Calculated properties

tetragonal AgAu2Ge2Si3P6 (I-42m) by r²SCAN → energy of formation -0.16 eV/atom